DFT results

hexagonal CoGa<sub>3</sub>O<sub>6</sub> (space group No. 187) / r²SCAN+rVV10 / modulus of rigidity (G): 76 GPa / tensile modulus: 204 GPa
Mg2HfV (space group P4/nmm) / r²SCAN / ΔE<sub>f</sub>: 0.01 eV atom⁻¹
rhombohedral Bi<sub>2</sub>SbTe<sub>6</sub>Y (space group No. 166) / r²SCAN+rVV10 / theoretical density: 6.73 g cm⁻³ / energy relative to competing phases: 19 meV/atom / atomisation energy per atom: 3.30 eV atom⁻¹
orthorhombic Fe<sub>3</sub>O<sub>4</sub> (space group No. 74) / r²SCAN+U / theoretical density: 5.11 g cm⁻³; vs lab value: Fe3O4 (magnetite, inverse spinel, Fd-3m): density = 5.18 g/cm³